Mg2ZnAl (space group P63/mmc) | MS-PBEl | N(E) within ~0.2 eV of EF: 0.332 states/eV per atom
tetragonal Co2Si3 (space group P-4c2) | HSE (remark: doubtful: it includes the strain energy of another functional's geometry) | enthalpy of formation: -0.11 eV per atom